First-principles data

Within r2SCAN + T-matrix and Boltzmann transport, an Er-on-Si substitution in 3C-SiC in F-43m (uncharged, spin moment 1 μB per defect, 1e20 defects per cm³, 300 K, single-mode relaxation time approximation) (remark: this method missed its lab check; leaves out scattering by the defect's spin or reorientation; may not be converged in the phonon mesh) is found to have a frequency up to which the spectral thermal conductivity integrates to 50% of κ_lat of 6.2 THz and a phonon MFP at 50% thermal conductivity accumulation of 85 nm.